Simulation summary

[r²SCAN+rVV10] thiospinel CuHf₂S₄: ΔHf = -1.52 eV/atom
[DFT (r2SCAN)] SrPd₂Al₅ (#71): ΔHf = -0.66 eV/atom